Calculated properties

At the DD-r2SCAN level, Au on Hf's site in monoclinic HfO2 in P21/c (net spin 1 μB at charge -4 and 0 μB at charge -5) (remark: it has rearranged away from the named sites; one charge is never the lowest (negative U); an unsure charge correction) shows a transition level ε(5-/4-) measured from the VBM of 4.70 eV and a transition level ε(5-/4-) measured down from the CBM of 1.88 eV.

According to DD-r2SCAN, V<sub>Si</sub> in zinc-blende SiGe in #216 (ordered alloy, total magnetic moment 2 μB for q = -2 and 1 μB for q = -3) (remark: the spin is unsure) has a transition level ε(3-/2-) measured from the VBM of 1.08 eV and a transition level ε(3-/2-) measured down from the CBM of 0.02 eV.

According to DD-RSH-CAM, interstitial B in zinc-blende GaSb in F-43m (remark: an unsure finite-size correction; a lower state may be missing; the guest may have taken a host atom's site; spin-orbit coupling matters here, and is left out; this method missed its lab check) has a transition level ε(-/+) measured from the VBM of 0.64 eV and a transition level ε(-/+) measured down from the CBM of 0.38 eV.

At the HSE06 + a hydrogenic model with r2SCAN's band mass level, La<sub>Cd</sub> in wurtzite CdS (remark: less sure for a partly filled d or f shell; this method missed its lab check) shows a transition level ε(0/+) measured from the VBM of 2.20 eV and a transition level ε(0/+) measured down from the CBM of 0.03 eV.

At the DD-RSH-CAM level, C<sub>Al</sub> in ScAl<sub>7</sub>N<sub>8</sub> in #8 (ordered compound, not a random alloy, Wyckoff site 2a, 4 × N at d<sub>avg</sub> = 1.91 Å) (remark: a charge may not be stable; this method missed its lab check) shows a transition level ε(2-/-) measured from the VBM of 5.59 eV, a transition level ε(2-/-) measured down from the CBM of 0.43 eV, a transition level ε(3-/2-) measured from the VBM of 5.72 eV and a transition level ε(3-/2-) measured down from the CBM of 0.29 eV.

At the HSE06 level, Au<sub>i</sub> in Si-I (N↑ − N↓ equivalent to 1 μB at q = 0 and 0 μB at q = -1, higher-lying local minimum at q = 0) (remark: one charge is never the lowest (negative U)) shows a transition level ε(-/0) measured from the VBM of 0.69 eV and a transition level ε(-/0) measured down from the CBM of 0.45 eV.

At the r²SCAN level, nitrogen substituting for oxygen in amorphous InGaZnO<sub>4</sub> generated with a cooling rate of 270 K/ps (fourfold oxygen site, bonds of 2.00 and 2.00 Å to Zn, 2.09 Å to In and 2.26 Å to Ga before defect formation) (remark: a learned potential made the glass; not checked against measurements, and a related check on crystals missed; one site in one model; includes a lasting rearrangement of the glass) shows a transition level ε(-/+) measured from the VBM of 0.88 eV.

At the DD-RSH-CAM level, interstitial Au in bixbyite In2O3 in Ia-3 (remark: a lower state may be missing; spin-orbit coupling matters here, and is left out; less sure for a partly filled d or f shell; the carriers may be the host's own; a charge may not be stable; the host's gap may be too wide; this method missed its lab check) shows a transition level ε(3+/4+) measured from the VBM of 1.14 eV and a transition level ε(3+/4+) measured down from the CBM of 2.53 eV.

At the DD-r2SCAN level, Al<sub>C</sub> in cubic diamond (C) (most stable geometry for each charge state) shows a transition level ε(-/0) measured from the VBM of 1.02 eV, a pressure coefficient of the (0/-1) transition level relative to the valence band maximum of 0 meV/GPa and a ∂(E<sub>CBM</sub> − ε(0/-1))/∂P of 5 meV/GPa.

At the HSE06 level, interstitial W in HfZrO4 in P-1 (an ordered alloy) (remark: a lower state may be missing; spin-orbit coupling matters here, and is left out; less sure for a partly filled d or f shell; the host's gap may be too narrow; this method missed its lab check) shows a transition level ε(+/2+) measured from the VBM of 3.89 eV, a transition level ε(+/2+) measured down from the CBM of 1.56 eV, a transition level ε(0/+) measured from the VBM of 4.30 eV and a transition level ε(0/+) measured down from the CBM of 1.15 eV.

According to r²SCAN, one Mo interstitial in carbon-doped oxide (SiCOH) with one in four bridges being CH<sub>2</sub> (average of the lowest-energy sites of the cells) (remark: not checked against measurements; the glass is a bond-switching model) has a transition level ε(+/2+) measured from the VBM of 1.16 eV and a transition level ε(0/+) measured from the VBM of 2.82 eV.

According to dielectric-dependent range-separated hybrid r2SCAN, P on Te's site in free-standing monolayer 2H-MoTe2 (remark: such values missed their lab check) has a transition level ε(0/+) measured from the VBM of 0.22 eV, a transition level ε(0/+) measured down from the CBM of 1.68 eV, a position of the +1/0 defect transition level relative to E<sub>vac</sub> of -5.18 eV, a transition level ε(-/0) measured from the VBM of 0.87 eV, a transition level ε(-/0) measured down from the CBM of 1.03 eV and a position of the 0/-1 defect transition level relative to E<sub>vac</sub> of -4.53 eV.